First-principles data

* cubic Bi2Pt2O7 (Fd-3m), neutral oxygen vacancy: DFT (r2SCAN) total magnetic moment change ΔM upon vacancy formation 0.00 Bohr magnetons
* orthorhombic La2Cu2Sn(041) (Cmmm): DFT (r2SCAN) WF 2.82 eV